Calculated properties

According to r²SCAN, ZrTcSb in I4/mmm, tetragonal has a ΔE_f of -0.55 eV/atom.

According to r2SCAN+rVV10, CsBeCl3 in C2/m, monoclinic has a ΔE_f of -2.05 eV/atom.

According to r²SCAN, Sc2IrGa in P4/mmm, tetragonal has a ΔE_f of -0.89 eV/atom.

At the r2SCAN+rVV10 level, AuSbS3 in P21/c, monoclinic shows a ΔE_f of -0.11 eV/atom.

According to r²SCAN, YFe2GeP in I4mm, tetragonal has a ΔE_f of -0.65 eV/atom.

According to r²SCAN, SrAu3Si2 in C2/m has a ΔE_f of -0.43 eV/atom.

At the r²SCAN level, MoPd5Cu4 in P4/mmm, tetragonal shows a ΔE_f of -0.09 eV/atom.

According to r²SCAN, IrGaAl2 in Cmcm has a ΔE_f of -0.54 eV/atom.